Compound	Space group	Theory	Result
calcium sulfate (CaSO4)	I4_1/a, No. 88	DFT-HSE06	theoretical electronic band gap 8.25 eV
C16H14CdO7	P-1, No. 2	r²SCAN+rVV10	mean Bader effective charge QB of Cd 1.44 e; mean Bader effective charge QB of H 0.16 e; mean Bader effective charge QB of C 0.31 e; mean Bader effective charge QB of O -1.24 e